## third transition state in the aqueous cleavage of the Si-C bond of Si(NH2)3-CH2SiH3 (a cluster model of SiCN) by acid hydrolysis with H3O⁺, 3 further explicit waters, etchant at 1 mol/L, associative path; at this point: Si-C breaks and H transfer
ωB97M-V/SMD//B3LYP-D4 results
Wiberg bond order (WBO) of the silicon–carbon bond to the leaving group: 0.14
IAO charge on the central Si atom: 1.80 e
partial charge on the leaving carbon from intrinsic atomic orbital analysis: -1.17 e